First-principles data

Formula, Space group, System, Theory, Remark, Result
Ni6CaAs4, #187, -, r2SCAN, -, density of electronic states g(E) within roughly 0.4 eV on either side of the Fermi level 0.568 states/eV per atom
Cu2RuSc8, #12, -, r2SCAN, -, density of electronic states g(E) within roughly 0.4 eV on either side of the Fermi level 0.721 states/eV per atom
Pt8SrBaB2, #191, "neutral Ba(i) defect, 36-atom supercell", r2SCAN, doubtful: a label or description may not fit the structure that was computed, density of electronic states g(E) within roughly 0.4 eV on either side of the Fermi level 0.415 states/eV per atom
Sn3Cu8Sc, #156, "neutral V(Cu) defect (site 3 of 4), 36-atom supercell", HSE06, -, density of electronic states g(E) within roughly 0.4 eV on either side of the Fermi level 0.291 states/eV per atom
Ga2Cu2ScY, #164, -, r2SCAN+SOC, -, density of electronic states g(E) within roughly 0.4 eV on either side of the Fermi level 0.465 states/eV per atom
CuPdBa2P2, #187, "neutral O(i) defect, 24-atom supercell", PBEsol, -, density of electronic states g(E) within roughly 0.4 eV on either side of the Fermi level 0.274 states/eV per atom
rock-salt mercuric telluride, #225, -, HSE06, -, density of electronic states g(E) within roughly 0.4 eV on either side of the Fermi level 0.430 states/eV per atom
CoAl7Pd4, #71, closely spaced dopants, HSE06, -, density of electronic states g(E) within roughly 0.4 eV on either side of the Fermi level 0.333 states/eV per atom; spin polarisation in the vicinity of the Fermi level -1.33 %; cell spin magnetic moment 4.092 μ_B; maximum local spin moment 2.096 μ_B
Ca2Ni4AlSi3, C222, "Pb substituting for Si (4-fold site), 1 in 9", OFR2, -, density of electronic states g(E) within roughly 0.4 eV on either side of the Fermi level 0.615 states/eV per atom
GaCu4Ge, #12, "neutral Ga(Cu) defect (next to 7 Cu, 4 Ga and 1 Ge), 24-atom supercell", HISS, -, density of electronic states g(E) within roughly 0.4 eV on either side of the Fermi level 0.164 states/eV per atom
Zr5NbCN5, P4/mmm, -, r2SCAN+SOC, -, density of electronic states g(E) within roughly 0.4 eV on either side of the Fermi level 0.278 states/eV per atom
InZnCa, #62, "Cd(In) defect, site fraction 1/8", r2SCAN+D3(BJ), -, density of electronic states g(E) within roughly 0.4 eV on either side of the Fermi level 0.385 states/eV per atom
BaPt2P, I41/amd, -, PBEsol, -, density of electronic states g(E) within roughly 0.4 eV on either side of the Fermi level 0.383 states/eV per atom
Ni2PtB, #63, -, HSE06, -, density of electronic states g(E) within roughly 0.4 eV on either side of the Fermi level 0.336 states/eV per atom
Ti2Hf5C3N4, #160, "Zr(Hf) defect (site 5 of 5), 6.67% Zr doping", optB88-vdW, -, density of electronic states g(E) within roughly 0.4 eV on either side of the Fermi level 0.260 states/eV per atom
NiPdGe, #129, "Ga(Ni) defect, site fraction 1/8", PBEsol, -, density of electronic states g(E) within roughly 0.4 eV on either side of the Fermi level 0.417 states/eV per atom
Al3Ta4, #191, "vanadium-for-tantalum substitution (8-fold site), site fraction 1/16", mBEEF, -, density of electronic states g(E) within roughly 0.4 eV on either side of the Fermi level 0.753 states/eV per atom
Rh3Mn2Mg, #123, -, PBEsol, -, density of electronic states g(E) within roughly 0.4 eV on either side of the Fermi level 0.786 states/eV per atom; spin polarisation in the vicinity of the Fermi level 67.25 %; maximum local spin moment 3.242 μ_B
α-diplatinum silicide, -, "Ga(Pt) defect, 3.12% Ga doping", r2SCAN+SOC, -, density of electronic states g(E) within roughly 0.4 eV on either side of the Fermi level 0.305 states/eV per atom
BiCu4Mg, #216, -, SG4, doubtful, density of electronic states g(E) within roughly 0.4 eV on either side of the Fermi level 0.339 states/eV per atom
TiHfGe, #157, "Ta(Hf) defect, site fraction 1/9", PBEsol, -, density of electronic states g(E) within roughly 0.4 eV on either side of the Fermi level 0.567 states/eV per atom
Y4AuAl3, P4/mmm, "neutral Y vacancy (14-fold site), 32-atom cell", HISS, -, density of electronic states g(E) within roughly 0.4 eV on either side of the Fermi level 0.390 states/eV per atom
Re3Ta3S11Cl, #2, well-separated dopants, r2SCAN+rVV10, -, density of electronic states g(E) within roughly 0.4 eV on either side of the Fermi level 0.229 states/eV per atom
CoGa2, Cmcm, -, HISS, -, density of electronic states g(E) within roughly 0.4 eV on either side of the Fermi level 0.200 states/eV per atom
MnAuGa2, Pmma, -, r2SCAN, -, density of electronic states g(E) within roughly 0.4 eV on either side of the Fermi level 0.404 states/eV per atom; spin polarisation in the vicinity of the Fermi level -15.84 %; maximum local spin moment 3.266 μ_B
RhMoNbTa, #216, -, r2SCAN, -, density of electronic states g(E) within roughly 0.4 eV on either side of the Fermi level 0.857 states/eV per atom
orthorhombic chromium monoboride, -, -, OFR2, -, density of electronic states g(E) within roughly 0.4 eV on either side of the Fermi level 0.673 states/eV per atom
MgMnIn4Se8, R3m, -, r2SCAN, -, density of electronic states g(E) within roughly 0.4 eV on either side of the Fermi level 0.098 states/eV per atom; spin polarisation in the vicinity of the Fermi level 89.91 %; maximum local spin moment 4.351 μ_B
SnZn8Mg3, #156, "neutral V(Zn) defect (site 2 of 4), 36-atom supercell", HSE06, -, density of electronic states g(E) within roughly 0.4 eV on either side of the Fermi level 0.260 states/eV per atom
Co2LaBP, #107, "neutral P(B) defect, 25-atom supercell", PBEsol, -, density of electronic states g(E) within roughly 0.4 eV on either side of the Fermi level 0.677 states/eV per atom
V2RhC, P63/mmc, "neutral V vacancy, 32-atom cell", HSE06, -, density of electronic states g(E) within roughly 0.4 eV on either side of the Fermi level 0.573 states/eV per atom
PdSrPO5, #15, "Ag(Pd) defect, site fraction 1/4", r2SCAN, "doubtful: a missing or small moment may come from starting with too little spin, or none", density of electronic states g(E) within roughly 0.4 eV on either side of the Fermi level 0.255 states/eV per atom